Computed values

Q: What does SevenNet-l3i5 (machine-learned potential) give for η-AuSn4 (Ccce, no. 68) (-1.6% equibiaxial strain in (010))?
A: The energy difference ΔE with respect to the unstrained lattice is 1.225 meV atom⁻¹ and the ⟨σ_∥⟩ (tension positive) is -0.468 GPa.

Q: What does GGA-PBEsol give for In3AlSb2As2 (C2) (at 2 GPa)?
A: The cell volume per atom is 28.7 Å³ per atom.

Task: estimate the PET-MAD-S 1.6 (machine-learned potential) result for orthorhombic BaAlGaPo4 (I222, no. 23).
Answer: bulk elastic modulus 22 GPa

Q: What does LDA give for cubic MgHfZn2 (Fm-3m, no. 225)?
A: The density of states within about 0.2 eV of the Fermi energy is 0.276 states/eV per atom and the average v_F is 6.131 10⁵ m/s.

Task: estimate the rMS-RPBEl result for K2CdGeS4 (I-4).
Answer: enthalpy of formation -0.83 eV/atom

Task: estimate the PET-OMat-S (machine-learned potential) result for Hf3Zr (Cmmm) (remark: without LO-TO splitting).
Answer: ω_max(Γ) 136 cm^-1

Q: What does r²SCAN give for marcasite-type ruthenium diarsenide (Pnnm, no. 58) (+3% strain along the [001] axis, no transverse cell relaxation)?
A: The average distance from each atom to its closest neighbor is 2.463 angstrom, the minimum distance from As to its nearest neighbors is 2.463 angstrom and the maximum distance from As to its first-shell neighbors is 2.499 angstrom.

Q: What does HSE give for monoclinic NbAu (P2_1/m, no. 11)?
A: The computed bandgap energy is 0.00 eV.

Task: estimate the LDA+SOC result for tetragonal AgCuZnGeTe4 (I-4, no. 82) (+1.5% equibiaxial strain in (001)).
Answer: density of states within about 0.2 eV of the Fermi energy 0.126 states/eV per atom

Task: estimate the r²SCAN result for BaPd3Ga2 (P6/mmm) (remark: without LO-TO splitting).
Answer: ω_max(Γ) 212 cm^-1

Task: estimate the r²SCAN result for triclinic KAgCdSeS (P-1, no. 2).
Answer: average ε_∞ 4.689 and long-wavelength index of refraction (isotropic average) 2.166

Task: estimate the PBEsol+DMFT result for orthorhombic Ba2CuO3 (Immm, no. 71).
Answer: maximum dynamically screened moment of a d shell in the paramagnetic state 0.054 Bohr magnetons, largest instantaneous d-shell magnetic moment 0.689 Bohr magnetons and quasiparticle mass enhancement 1.202

Q: What does BEEF-vdW give for tetragonal ordered Fe3Sn0.5Ge0.5 (P4/mmm, no. 123)?
A: The magnetic moment is 1.74 μ_B/atom.

Q: What does GGA-PBEsol give for hexagonal BaCu2Al3 (P6/mmm, no. 191)?
A: The ρ(300 K) is 18.5 micro-ohm cm.

Q: What does rMS-RPBEl give for Mg2VO4 (C2/m) (remark: doubtful: it includes the strain energy of another functional's geometry)?
A: The enthalpy of formation is -2.37 eV/atom.

Task: estimate the MS-PBEl result for trigonal Nb3Ti2Mo4 (P-3m1, no. 164) (same cell size and shape as Nb3W2Mo4) (remark: doubtful).
Answer: density of states within about 0.2 eV of the Fermi energy 1.062 states/eV per atom

Q: What does LDA give for rhombohedral SrYAl3Ga (R3m, no. 160)?
A: The density of states within about 0.4 eV of the Fermi energy is 0.521 states/eV per atom and the mixing enthalpy with respect to F-43m SrYAl4 and F-43m SrYGa4 is -8.502 meV atom⁻¹.

Q: What does optB88-vdW give for orthorhombic Ti3TaNb2Mo3Al3 (Cmm2, no. 35)?
A: The density of states within about 0.4 eV of the Fermi energy is 0.567 states/eV per atom.

Q: What does r²SCAN give for Ta2GaC MAX phase (+2.4% strain along the [1-100] axis, no transverse cell relaxation)?
A: The lowest Γ-point phonon frequency excluding acoustic modes (imaginary reported as negative) is 61.30 cm^-1.

Q: What does OFR2 give for Na2AlGaS4 (I-4)?
A: The reciprocal of the direction-averaged inverse hole effective mass is 0.736 m_0.

Q: What does HSE give for cubic AgSn2 (Fm-3m, no. 225) (remark: without LO-TO splitting)?
A: The ω_max(Γ) is 116 cm^-1.

Task: estimate the GGA-PBEsol result for tetragonal CuInSb (P4/nmm, no. 129) (same cell size and shape as AuInSb).
Answer: computed bandgap energy 0.00 eV

Q: What does LDA give for Cd2Au3Si (R-3m)?
A: The cell volume per atom is 17.6 Å³ per atom.

Q: What does SCAN give for tetragonal ordered SrMgSi0.5Ge0.5 (P4mm, no. 99) (uniaxial strain ε = -2.25% along [110])?
A: The cell volume per atom is 25.5 Å³ per atom.